Calculated properties

formula & symmetry & system & functional & remark & result \\
\hline
NbMnRuIr & F-43m, No. 216 & +0.5% biaxial strain in the (111) plane & r²SCAN & - & density of states within about 0.2 eV of the Fermi level 0.179 states/eV per atom; mean Fermi velocity 5.036 10⁵ m/s; spin polarisation near the Fermi level -1.50 %; largest spin moment on one atom 4.054 μB; energy relative to the unstrained cell 1.052 meV/atom; mean in-plane stress, positive in tension 2.222 GPa \\
Ti$_{2}$PtIn & P4/mmm, No. 123 & - & HSE & - & density of states within about 0.2 eV of the Fermi level 0.865 states/eV per atom; mean Fermi velocity 4.115 10⁵ m/s \\
HfMoS$_{3}$Te & P3m1, No. 156 & on the lattice of TiMoS3Te & mBEEF & - & density of states within about 0.2 eV of the Fermi level 0.290 states/eV per atom \\
LaLu$_{2}$In$_{3}$ & P4/mmm, No. 123 & - & r²SCAN & - & density of states within about 0.2 eV of the Fermi level 0.530 states/eV per atom; shear modulus (Hill average) 27.08 GPa; Young's modulus (Hill average) 70.70 GPa; elastic constant C11 71.91 GPa; elastic constant C12 55.56 GPa; elastic constant C13 51.66 GPa \\
Ti$_{3}$Zn$_{2}$Ga & P4/mmm, No. 123 & -0.75% biaxial strain in the (001) plane & WC+SOC & - & density of states within about 0.2 eV of the Fermi level 0.968 states/eV per atom \\
LaSi$_{2}$ & I4$_{1}$/amd, No. 141 & on the lattice of YSi2 & r²SCAN & - & density of states within about 0.2 eV of the Fermi level 0.395 states/eV per atom \\
HfNbSi$_{2}$C$_{4}$ & P3m1, No. 156 & -2.25% biaxial strain in the (0001) plane, other dimensions held & r²SCAN & - & density of states within about 0.2 eV of the Fermi level 0.368 states/eV per atom; energy relative to the unstrained cell 18.05 meV/atom; mean in-plane stress, positive in tension -10.63 GPa \\
Zr$_{3}$CuPtNiAl$_{3}$ & P-6, No. 174 & - & HSE & doubtful: the average over energy may be far from the value at the Fermi level itself, and can even change the other way & density of states within about 0.2 eV of the Fermi level 0.374 states/eV per atom \\
YAu$_{2}$Al & Fm-3m, No. 225 & - & mBEEF & - & density of states within about 0.2 eV of the Fermi level 0.401 states/eV per atom; mean Fermi velocity 8.417 10⁵ m/s \\
Ga$_{3}$AlP$_{2}$Bi$_{2}$ & R3m, No. 160 & - & rev-vdW-DF2 & - & density of states within about 0.2 eV of the Fermi level 0.096 states/eV per atom \\
CdPtSn$_{2}$O$_{6}$ & Cmmm, No. 65 & - & rev-vdW-DF2 & - & density of states within about 0.2 eV of the Fermi level 0.080 states/eV per atom \\
HfZrCN & I4$_{1}$md, No. 109 & - & HISS & - & density of states within about 0.2 eV of the Fermi level 0.168 states/eV per atom \\
CdRhNiHg & F-43m, No. 216 & on the lattice of CdRhNiIn & GGA-PBEsol & - & density of states within about 0.2 eV of the Fermi level 0.298 states/eV per atom; mean Fermi velocity 6.008 10⁵ m/s; largest spin moment on one atom 0.000 μB \\
black P & Cmce & +4.5% shear strain between [100] and [001] & HSE06+D3(BJ) & - & density of states within about 0.2 eV of the Fermi level 0.018 states/eV per atom; energy relative to the unstrained cell 10.02 meV/atom; shear stress 4.051 GPa \\
Zn$_{2}$PtAg & P4/mmm, No. 123 & - & WC & - & density of states within about 0.2 eV of the Fermi level 0.215 states/eV per atom \\
SrGaN & P4/nmm, No. 129 & -1% uniaxial strain along [100] & r2SCAN+D3(BJ) & - & density of states within about 0.2 eV of the Fermi level 0.166 states/eV per atom; energy relative to the unstrained cell 0.518 meV/atom; uniaxial stress, positive in tension -0.900 GPa \\